DFT results

[r²SCAN] GdCo12B6 in R-3m: magnetic moment per atom = 0.1 μ_B/atom [lab value: saturation moment per atom = 0.0942 μB (4.2 K, at 5 T)]
[r2SCAN+rVV10] lead bromochloride (PbBrCl) in P4/nmm, #129: magnetic moment per atom = 0.0 μ_B/atom
[PBEsol] Mg2PtCu in Fm-3m: magnetic moment per atom = 0.0 μ_B/atom
[r2SCAN+rVV10] Pd4GaSi3 in R3, #146: magnetic moment per atom = 0.0 μ_B/atom